## Ti4Fe6CoGe6 [Im-3m]
GGA-PBE results
enthalpy of formation: -0.41 eV atom⁻¹

## VWCN [R3m], -2% uniaxial strain along [0001]
PW91 results
calculated band-gap energy: 0.00 eV